First-principles data

LiCl(100)/Sr3GeO(010) heterojunction by r²SCAN+rVV10 with HSE06 band edges => barrier height for holes going from LiCl to Sr3GeO -7.15 eV, barrier height for electrons going from Sr3GeO to LiCl 0.0891 eV